HSE06 gives Ca on Ga's site next to Fe on Ga's site in wurtzite GaN (P63mc) (charge +1, spin 5/2, about Cs symmetry, nucleus: Fe with 4 N at 1.83 to 1.94 Å, part of the defect and with the most spin) (remark: transition-metal guests' couplings missed their lab check; the ground state is unsure; the orbital term is left out, and may be large) a principal ⁵⁷Fe hyperfine value (smallest in size) of -9.04 MHz, a principal ⁵⁷Fe hyperfine value (middle in size) of -10.6 MHz, a principal ⁵⁷Fe hyperfine value (largest in size) of -13.4 MHz and a core-polarization part of the isotropic ⁵⁷Fe hyperfine coupling of -24.1 MHz.